DFT results

At the HSE level, orthorhombic RbCsAsP2 (Fmmm, No. 69) shows a calculated minimum direct band gap of 1.24 eV and a calculated fundamental gap including spin–orbit effects of 1.21 eV.